Calculated properties

wurtzite gallium nitride, potassium atom occupying a gallium lattice site (KGa), charge 0, spin 1, about Cs symmetry, nucleus: Ga with 4 N at 1.93 to 1.94 Å, 1.94 Å from the atom with the most spin, mean of 2 alike by HSE06 (remark: the isotropic part lacks core polarization) -> isotropic ⁶⁹Ga hyperfine coupling a -46.7 MHz, axial ⁶⁹Ga hyperfine coupling b (A∥ = a + 2b) -0.53 MHz